formula	symmetry	system	functional	remark	activation energy for Ir-vacancy-mediated diffusion at equilibrium under Ir-rich conditions, referenced to the most stable site [eV]	equilibrium activation energy for diffusion by the Ir vacancy mechanism, relative to its most stable site (Si-rich limit) [eV]
IrSi	Pnma	dissolved Ti, rich limits set by the pure elements or spontaneous vacancies, ignoring other compounds	RPBE on r2SCAN geometries	the same calculation in r2SCAN missed its lab check; this route is in doubt	5.26	3.06